Calculated properties

Q: What does PBE give for a (100)-oriented Bi1 Cu1 In1 Zr1 surface [P4/nmm] (film thickness 4.2 Å)?
A: The mean distance to the nearest neighbour is 2.757 Å, the distance between the film's outermost nuclei is 4.621 Å and the shortest distance between two atoms is 2.731 Å.

Task: estimate the r2SCAN result for a (11-20)-oriented C1 N1 Nb1 Ta1 surface [P3m1] (film thickness 4.5 Å).
Answer: mean distance to the nearest neighbour 2.037 Å, distance between the film's outermost nuclei 2.947 Å and shortest distance between two atoms 1.993 Å

Task: estimate the PBEsol result for a (001)-oriented β-Hg surface [I4/mmm] (film thickness 13.3 Å).
Answer: mean distance to the nearest neighbour 3.102 Å, distance between the film's outermost nuclei 11.66 Å and shortest distance between two atoms 3.085 Å

Task: estimate the PBE result for a (010)-oriented C1 N2 Ta2 W1 surface [Amm2] (film thickness 18.4 Å).
Answer: mean distance to the nearest neighbour 2.053 Å, distance between the film's outermost nuclei 17.27 Å and shortest distance between two atoms 1.967 Å

Task: estimate the PBEsol result for a (001)-oriented Nb1 Pd1 Si1 surface [Pnma] (film thickness 14.8 Å).
Answer: mean distance to the nearest neighbour 2.499 Å, distance between the film's outermost nuclei 13.28 Å and shortest distance between two atoms 2.406 Å

Q: What does PBEsol give for the (110) surface of Ni [Fm-3m] (3.7 Å film)?
A: The mean distance to the nearest neighbour is 2.319 Å, the distance between the film's outermost nuclei is 2.276 Å and the shortest distance between two atoms is 2.276 Å.

Task: estimate the PBEsol result for a (010) film of TiAl2 (about 12 Å thick, with Ru for the outermost Al).
Answer: mean distance to the nearest neighbour 2.684 Å, height between the outermost atoms 10.14 Å and distance from a replaced site to the nearest atom of the rest of the film 2.601 Å

Task: estimate the PBE result for a (100)-oriented MnP-type MoAs surface (film thickness 6.1 Å).
Answer: mean distance to the nearest neighbour 2.553 Å, distance between the film's outermost nuclei 5.207 Å and shortest distance between two atoms 2.477 Å

Q: What does PBE give for a (110)-oriented C2 Hf3 N2 Ti1 surface [P4mm] (film thickness 11.4 Å)?
A: The mean distance to the nearest neighbour is 2.169 Å, the distance between the film's outermost nuclei is 9.321 Å and the shortest distance between two atoms is 2.027 Å.

Task: estimate the PBEsol result for a (11-20)-oriented Cd1 Hf1 O3 surface [R3c] (film thickness 5.5 Å).
Answer: mean distance to the nearest neighbour 2.022 Å, distance between the film's outermost nuclei 4.683 Å and shortest distance between two atoms 1.943 Å

Task: estimate the PBEsol result for a (001)-oriented Au2 Mn1 surface [I4/mmm] (film thickness 17.2 Å).
Answer: mean distance to the nearest neighbour 2.739 Å, distance between the film's outermost nuclei 15.72 Å and shortest distance between two atoms 2.730 Å

Q: What does PBEsol give for the (10-10) surface of TiPdGe [P-62m] (3.8 Å film)?
A: The mean distance to the nearest neighbour is 2.540 Å, the distance between the film's outermost nuclei is 2.482 Å and the shortest distance between two atoms is 2.494 Å.

Task: estimate the PBE result for a (100)-oriented Bi1 O2 Y2 surface [I4/mmm] (film thickness 7.8 Å).
Answer: mean distance to the nearest neighbour 2.371 Å, distance between the film's outermost nuclei 5.916 Å and shortest distance between two atoms 2.122 Å

Task: estimate the PBEsol result for a (100)-oriented In1 N4 Sc2 Y1 surface [I-4m2] (film thickness 9.3 Å).
Answer: mean distance to the nearest neighbour 2.211 Å, distance between the film's outermost nuclei 7.137 Å and shortest distance between two atoms 2.141 Å

Task: estimate the PBEsol result for a (100)-oriented Co4 Fe2 Ni1 surface [C2/m] (film thickness 5.0 Å).
Answer: mean distance to the nearest neighbour 2.386 Å, distance between the film's outermost nuclei 4.071 Å and shortest distance between two atoms 2.372 Å

Q: What does PBEsol give for a (010)-oriented C3 Hf2 Ti1 surface [Cmmm] (film thickness 13.5 Å)?
A: The mean distance to the nearest neighbour is 2.207 Å, the distance between the film's outermost nuclei is 11.34 Å and the shortest distance between two atoms is 2.097 Å.

Q: What does PBEsol give for a (110)-oriented B2 MnRh surface (film thickness 4.2 Å)?
A: The mean distance to the nearest neighbour is 2.545 Å, the distance between the film's outermost nuclei is 2.321 Å and the shortest distance between two atoms is 2.545 Å.

Task: estimate the PBE result for a (11-20)-oriented Ga2 N1 P1 surface [R3m] (film thickness 7.1 Å).
Answer: mean distance to the nearest neighbour 2.030 Å, distance between the film's outermost nuclei 6.390 Å and shortest distance between two atoms 1.893 Å

Task: estimate the PBEsol result for the (10-10) surface of MoCrC2 [P-3m1] (4.9 Å film) (remark: doubtful).
Answer: mean distance to the nearest neighbour 1.991 Å, distance between the film's outermost nuclei 3.539 Å and shortest distance between two atoms 1.945 Å

Q: What does PBE give for a thin (110)-oriented layer of Ag1 Ga1 S2 (≈8-Å-thick layer with the outermost S substituted by Te, indices in the ordered crystal's lattice basis)?
A: The mean distance to the nearest neighbour is 2.398 Å, the height between the outermost atoms is 7.996 Å and the distance from a replaced site to the nearest atom of the rest of the film is 2.518 Å.

Q: What does r2SCAN give for a (100)-oriented Ca1 Ge2 Pd2 surface [I4/mmm] (film thickness 8.5 Å)?
A: The mean distance to the nearest neighbour is 2.584 Å, the distance between the film's outermost nuclei is 6.826 Å and the shortest distance between two atoms is 2.446 Å.

Task: estimate the PBE result for a (100)-oriented rutile WO2 surface [P4_2/mnm] (film thickness 5.0 Å).
Answer: mean distance to the nearest neighbour 1.955 Å, distance between the film's outermost nuclei 5.160 Å and shortest distance between two atoms 1.954 Å

Task: estimate the PBEsol result for a (110)-oriented B1 AgCl surface (film thickness 15.4 Å).
Answer: mean distance to the nearest neighbour 2.663 Å, distance between the film's outermost nuclei 13.61 Å and shortest distance between two atoms 2.611 Å

Q: What does r2SCAN give for a (110)-oriented Ge1 O4 Si1 surface [C222_1] (film thickness 10.0 Å)?
A: The mean distance to the nearest neighbour is 1.650 Å, the distance between the film's outermost nuclei is 6.604 Å and the shortest distance between two atoms is 1.610 Å.

Task: estimate the PBEsol result for a (10-10)-oriented N3 V1 Zr2 surface [P-3m1] (film thickness 10.9 Å) (remark: doubtful).
Answer: mean distance to the nearest neighbour 2.064 Å, distance between the film's outermost nuclei 9.705 Å and shortest distance between two atoms 1.857 Å

Q: What does PBE give for an isolated sheet of Ga3 S2 Se1?
A: The mean distance to the nearest neighbour is 2.381 Å, the height between the outermost atoms is 5.036 Å, the lattice constant a is 3.710 Å, the lattice constant b is 22.00 Å, the mean distance from Se to its 3 nearest neighbours is 2.498 Å and the mean distance from S to its 3 nearest neighbours is 2.373 Å.

Task: estimate the PBE result for a (11-20)-oriented δ-WN surface (film thickness 7.2 Å).
Answer: mean distance to the nearest neighbour 2.142 Å, distance between the film's outermost nuclei 5.604 Å and shortest distance between two atoms 2.104 Å

Task: estimate the PBEsol result for a (11-20)-oriented wurtzite HgS surface (film thickness 10.4 Å).
Answer: mean distance to the nearest neighbour 2.448 Å, distance between the film's outermost nuclei 8.374 Å and shortest distance between two atoms 2.350 Å

Q: What does PBE give for a (0001)-oriented Cd1 In3 surface [P6_3/mmc] (film thickness 10.8 Å)?
A: The mean distance to the nearest neighbour is 3.292 Å, the distance between the film's outermost nuclei is 8.211 Å and the shortest distance between two atoms is 3.266 Å.

Q: What does PBE give for a (110)-oriented Ag1 Al2 Pd1 surface [Fm-3m] (film thickness 8.9 Å)?
A: The mean distance to the nearest neighbour is 2.648 Å, the distance between the film's outermost nuclei is 7.514 Å and the shortest distance between two atoms is 2.535 Å.

Task: estimate the PBEsol result for a (10-11)-oriented C3 Nb1 Ta2 surface [P-62m] (film thickness 5.0 Å).
Answer: mean distance to the nearest neighbour 2.032 Å, distance between the film's outermost nuclei 4.245 Å and shortest distance between two atoms 1.990 Å

Task: estimate the PBE+D3(BJ) result for an isolated sheet of 1T-PtSe2 (3 layers thick).
Answer: mean distance to the nearest neighbour 2.520 Å, height between the outermost atoms 12.41 Å and mean spacing of the layers 4.899 Å